Computed values

compound  space group  system  lab value  theory  remark  result
Bi2SnZn  R3m, #160  -  -  PET-MAD-S 1.6 (machine-learned potential)  -  formation energy 0.0 eV per atom
Cd2HgMg2Te6Zn  C2, #5  +1% (100) biaxial strain, out-of-plane dimension fixed  -  DFT-LDA  -  hole mass (harmonic mean over directions) 0.182 m_e; energy relative to the unstrained cell 1.842 meV/atom; mean in-plane stress, positive in tension 0.912 GPa
N7Ti6Zr  C2/m, #12  +1.5% (001) biaxial strain, out-of-plane dimension fixed  -  DFT (PBE)  -  density of states within about 0.4 eV of the Fermi level 0.423 states/eV per atom
PbMgS2  P-6m2  -  -  rev-vdW-DF2  -  formation energy -0.8 eV per atom
HgKSb  P63/mmc, #194  -  -  PBE+D3(BJ)  doubtful: it relaxed to a cell whose proportions differ from the given one's by over 8%  bulk modulus 30 GPa
Ga2SbAs  R3m  -  -  DFT (PBEsol)  doubtful  density of states within about 0.2 eV of the Fermi level 0.029 states/eV per atom
Cd3Pd  Pm-3m, #221  -  -  DFT (PBEsol)  doubtful  density of states within about 0.2 eV of the Fermi level 0.306 states/eV per atom
Al3N8P3  P-6, #174  under 15 GPa pressure  -  DFT (PBE)  -  calculated smallest direct gap 0.617 eV
Si5Sn  P3m1, #156  cell parameters taken from GeSi5  -  PET-OMat-S (machine-learned potential)  -  shear modulus (Hill average) 47.10 GPa; Young's modulus (Hill average) 122.5 GPa; elastic constant C11 170.4 GPa; elastic constant C12 68.80 GPa; elastic constant C13 63.59 GPa; elastic constant C33 191.5 GPa
In3AlSbN3  Pmm2  -  -  DFT (PBE)  -  density 5.989 g/cm³; mean distance to the nearest neighbour 2.158 Å; lattice constant a 3.698 Å; lattice constant b 7.344 Å; lattice constant c 5.464 Å; mean distance from the N site to its 4 nearest neighbours 2.200 Å
ordered GaAs0.75Sb0.25  Cm, #8  -  GaAs0.75Sb0.25 (alloy, F-43m): band gap 1.08 eV (film, 300 K, photoemission)  mBJ  -  calculated band gap 0.8 eV
AgAl2Co2Ni  P-4m2, #115  -  -  DFT (PBEsol)  -  density 6.260 g/cm³; mean distance to the nearest neighbour 2.419 Å; lattice constant a 3.663 Å; lattice constant c 13.38 Å; mean distance from the Ag site to its 10 nearest neighbours 2.801 Å
ordered MgS0.5Te0.5  P3m1, #156  (0001) biaxial strain, ε = -2%  -  SevenNet-0 (machine-learned potential)  -  energy relative to the unstrained cell 5.147 meV/atom; mean in-plane stress, positive in tension -1.489 GPa
Cd2F6Hg  Immm, #71  (100) biaxial strain, ε = -2%  -  SevenNet-l3i5 (machine-learned potential)  -  volume 14 Å³ per atom
ordered AlP0.4As0.6  R3m, #160  (0001) biaxial strain, ε = -0.5%  -  PBE+D3(BJ)  -  mean electron effective mass 0.34 electron masses
elemental bismuth-IV  -  sheared by +1.8% between the [010] and [100] axes  -  DFT (PBE)  doubtful: the k-mesh, or the interpolation on it, may be too coarse  density of states within about 0.2 eV of the Fermi level 0.555 states/eV per atom